Calculated properties

At the DFT-LDA level, tetragonal Au2Ni2SnSb (space group I4mm, No. 107) shows a D(E) averaged from about 0.2 eV below to about 0.2 eV above EF of 0.648 states/eV per atom. According to DFT (PBEsol), rhombohedral Ca2CoPt3 (space group R-3m, No. 166) (remark: not the ground state) has a D(E) averaged from about 0.2 eV below to about 0.2 eV above EF of 0.920 states/eV per atom, a spin polarization around the Fermi energy of -23.09 %, a G_Hill of 61.89 GPa, a Young's modulus (Voigt–Reuss–Hill average) of 160.1 GPa, an elastic stiffness c11 of 230.7 GPa and an elastic stiffness c12 of 79.32 GPa. According to r²SCAN+D3(BJ), TiReSSe3 (space group P3m1) has a D(E) averaged from about 0.2 eV below to about 0.2 eV above EF of 0.506 states/eV per atom, a spin polarization around the Fermi energy of 64.95 % and a largest single-site spin moment (m_max) of 0.585 μB. According to HSE06 hybrid DFT, rhombohedral BaAuZn2 (space group R3m, No. 160) has a D(E) averaged from about 0.2 eV below to about 0.2 eV above EF of 0.421 states/eV per atom and a Fermi-surface average of vF of 7.282 10⁵ m/s. According to optB88-vdW, tetragonal Ti4IrAg (space group P4/mmm, No. 123) has a D(E) averaged from about 0.2 eV below to about 0.2 eV above EF of 0.553 states/eV per atom. According to HSE06 hybrid DFT, tetragonal HfMoCu (space group P4/nmm, No. 129) has a D(E) averaged from about 0.2 eV below to about 0.2 eV above EF of 0.349 states/eV per atom. At the HSE06 hybrid DFT level, trigonal BaCaSi4 (space group P-3m1, No. 164) shows a D(E) averaged from about 0.2 eV below to about 0.2 eV above EF of 0.167 states/eV per atom. According to DFT (PBEsol), orthorhombic ZrNb5 (space group Cmmm, No. 65) has a D(E) averaged from about 0.2 eV below to about 0.2 eV above EF of 1.570 states/eV per atom, a G_Hill of 24.08 GPa, a Young's modulus (Voigt–Reuss–Hill average) of 68.80 GPa, a directionally averaged bare plasma frequency of 6.699 eV, a ρ × λ (directional average) of 5.212 10⁻¹⁶ Ω m² and an isotropic Poisson ratio (VRH) of 0.428. According to DFT (PBEsol), orthorhombic NbZr3 (space group Pmm2, No. 25) (keeping the HfZr3 lattice) has a D(E) averaged from about 0.2 eV below to about 0.2 eV above EF of 1.553 states/eV per atom, a Fermi-surface average of vF of 3.176 10⁵ m/s, a directionally averaged bare plasma frequency of 5.122 eV and a ρ × λ (directional average) of 7.846 10⁻¹⁶ Ω m². At the r²SCAN+SOC level, Nb2P3 (space group P-6m2) shows a D(E) averaged from about 0.2 eV below to about 0.2 eV above EF of 0.707 states/eV per atom. According to DFT (PBEsol), rhombohedral VMo2CrO6 (space group R3, No. 146) has a D(E) averaged from about 0.2 eV below to about 0.2 eV above EF of 0.452 states/eV per atom, a G_Hill of 98.08 GPa, a Young's modulus (Voigt–Reuss–Hill average) of 263.5 GPa, an elastic stiffness c11 of 339.1 GPa, an elastic stiffness c12 of 235.2 GPa and an elastic stiffness c13 of 221.0 GPa. According to SCAN+rVV10, tetragonal Ta2Co (space group I4/mcm, No. 140) has a D(E) averaged from about 0.2 eV below to about 0.2 eV above EF of 0.827 states/eV per atom.